Calculated properties

Task: estimate the GGA-PBEsol result for the band of the O-H stretch of hydrogen-bonded OH bonded to Si (the lower in wavenumber of 2 such; one mode per cell) at the reacting site before the step O-H* + SiMe3(NEt2) → O-SiMe2(NEt2)* + CH4 on amorphous SiO₂ with a surface OH density of 4.1 nm⁻² (A_cell = 1.5 nm²) (remark: such values missed their lab check in r2SCAN+rVV10; one small patch, and a learned potential made the glass).
Answer: harmonic wavenumber 3166 1/cm